DFT results

Calculations on a two-dimensional (2D) nanosheet of TaS₂ (double layer, interlayer rotation 180°, S–S eclipsed across the interface) with PBE+D3(BJ) yield an a of 3.307 Å, a nearest-neighbor distance averaged over all atoms of 2.469 Å, a thickness excluding van der Waals radii of 9.627 Å and a spacing d between monolayer centers in the bilayer of 6.488 Å.
With rev-vdW-DF2, we obtain for trigonal TiReS₂Te₂ (P3m1) an average DOS within approximately ±0.4 eV of the Fermi level of 0.822 states/eV per atom.
With SevenNet-l3i5 (machine-learned potential), we obtain for trigonal WAlN₂ (P3m1) a mean atomic volume of 11.4 Å^3/atom.
With PBE+D3(BJ), we obtain for trigonal HfSeS (P-3m1) (superlattice with a 4 + 4 repeat) a bulk modulus B of 39 GPa.